Computed values

Compound & Symmetry & System & Theory & Result & experiment \\
\hline
CdCsSb & P4/nmm & - & r2SCAN+rVV10 & magnetic moment 0.00 Bohr magnetons per atom & - \\
Ga$_2$GeO$_5$ & C2/m & - & r²SCAN & volumetric mass density 5.24 g/cc; crystal binding energy relative to isolated atoms 4.93 eV per atom & Ga2GeO5 (Pnnm): density = 4.98 g/cm³ \\
Au$_2$Ag$_3$ & I4/mmm & - & r2SCAN+rVV10, from the Fermi surface & average plasma frequency 8.39 eV & - \\
AgMgBe2AlTe5 & C2 & - & r²SCAN & high-frequency dielectric constant ε$_∞$ (r2SCAN) 6.81 & - \\
NaGe$_3$P$_3$ & Pmc2$_1$ & - & r2SCAN+rVV10 & formation energy -0.19 eV per atom & - \\
(NO)(CO2)(BF4) & P21/m & - & r2SCAN+rVV10 & formation energy -1.83 eV per atom & - \\
PtSi$_2$ & Cmce & - & G0W0@r2SCAN & inelastic lifetime τ of 2 eV electrons in the G0W0 approximation 14.6 fs; electron inelastic mean free path λ at 2 eV in the G0W0 approximation 10.1 nm; electron inelastic mean free path λ at 5 eV in the G0W0 approximation 2.6 nm; τ$_h$ at 2 eV (G₀W₀) 13.9 fs; inelastic mean free path (IMFP) of 2 eV holes from G₀W₀ 8.4 nm & - \\
ZnGa2GeAs4 & I-4 & temperature: 300 & Boltzmann equation in r2SCAN+rVV10 & direction-averaged lattice thermal conductivity κ$_L$ at 300 K from dispersion-corrected r2SCAN 27.7 W m⁻¹ K⁻¹; lowest principal lattice thermal conductivity at 300 K from the phonon Boltzmann equation with r2SCAN force constants 26.21 W m⁻¹ K⁻¹; κ$_L$,max/κ$_L$,min at 300 K (r2SCAN, BTE) 1.08; mean phonon Γ/ω at 300 K (r2SCAN BTE) 0.62 %; off-diagonal share of the lattice thermal conductivity at 300 K from r2SCAN Boltzmann transport 0.53 % & - \\